Calculated properties

Calculations on orthorhombic bismuth metasilicate in Cmc2₁ (-2% [100] uniaxial strain) with DFT-PBEsol yield an energy relative to the unstrained structure of 1.672 meV per atom and a uniaxial normal stress (compression negative) of -1.911 GPa.
Calculations on La₃FeBi in R3m ((0001) in-plane biaxial strain of +1%) with MACE-MPA-0 (machine-learned potential) yield an energy relative to the unstrained structure of 1.761 meV per atom and an average in-plane stress (σxx + σyy)/2 (tensile > 0) of 0.925 GPa.
With DFT-PBEsol, we obtain for cubic diamond (carbon) ((110) in-plane biaxial strain of +1.5%) an energy relative to the unstrained structure of 9.369 meV per atom and an average in-plane stress (σxx + σyy)/2 (tensile > 0) of 17.69 GPa.
With PET-OMat-S (machine-learned potential), we obtain for TiMo₇ in P4/mmm ((001) in-plane biaxial strain of -2%) an energy relative to the unstrained structure of 17.74 meV per atom and an average in-plane stress (σxx + σyy)/2 (tensile > 0) of -9.260 GPa.
Calculations on CdZn₄O₅ in R3m ((0001) in-plane biaxial strain of +3%) with PBEsol+D3(BJ) yield an energy relative to the unstrained structure of 12.83 meV per atom and an average in-plane stress (σxx + σyy)/2 (tensile > 0) of 5.657 GPa.
Calculations on AgAlS₂ (silver thioaluminate) in P3m1 ((112̄0) in-plane biaxial strain of +0.75%) with DFT-PBEsol yield an energy relative to the unstrained structure of 1.060 meV per atom and an average in-plane stress (σxx + σyy)/2 (tensile > 0) of 1.320 GPa.
Calculations on Pb5SnTe6 in C2/m (+2.25% biaxial strain in the (100) plane) with GFN1-xTB (tight binding) yield an energy relative to the unstrained structure of 7.173 meV per atom and an average in-plane stress (σxx + σyy)/2 (tensile > 0) of 1.774 GPa.
Calculations on wurtzite cadmium(II) selenide in P6₃mc ((112̄0) in-plane biaxial strain of +1.6%) with Stillinger-Weber (force field) yield an energy relative to the unstrained structure of 4.711 meV per atom and an average in-plane stress (σxx + σyy)/2 (tensile > 0) of 1.666 GPa.
With PET-MAD-S 1.6 (machine-learned potential), we obtain for GaAl₃N₄ in R3̄m (-3% (0001) biaxial strain, out-of-plane dimension fixed) an energy relative to the unstrained structure of 34.27 meV per atom and an average in-plane stress (σxx + σyy)/2 (tensile > 0) of -23.10 GPa.
With rVV10, we obtain for Zr₂PtS₆ in P3̄m1 (+3% [11̄00] uniaxial strain) an energy relative to the unstrained structure of 7.841 meV per atom and a uniaxial normal stress (compression negative) of 3.854 GPa.
With MACE-MPA-0 (machine-learned potential), we obtain for RbK₂TlBr₄ in P2/m ((001) in-plane biaxial strain of +2.4%) an energy relative to the unstrained structure of 1.826 meV per atom and an average in-plane stress (σxx + σyy)/2 (tensile > 0) of 0.314 GPa.
Calculations on Li₂BaTiO₄ in I4̄2m (uniaxial strain ∥ [001]: +1.5%, transverse dimensions constant) with DFT-r2SCAN yield an energy relative to the unstrained structure of 1.079 meV per atom and a uniaxial normal stress (compression negative) of 1.683 GPa.